Calculations on 1T-PdSe2 with r2SCAN-L yield an electronic DOS in a window of about ±0.2 eV centered on the Fermi energy of 0.405 states/eV per atom.

Calculations on NaCuC2 (P4/mmm) with PET-MAD-S 1.6 (machine-learned potential) yield an E_f of 0.24 eV atom⁻¹.

With DFT (PBEsol), we obtain for OsYH6 (R-3m) a lowest zone-center optical phonon frequency (negative if imaginary) of -570.0 1/cm.

Calculations on SnCdCuAgSeS3 (P1) (biaxial ε∥ = +3%, (010) plane) with DFT-LDA yield a strain energy of 8.842 meV atom⁻¹ and a mean in-plane normal stress in the tension-positive convention of 2.116 GPa.